Calculated properties

* KSnS (P3̄m1): r²SCAN+rVV10 average volume per atom 35.1 Å^3/atom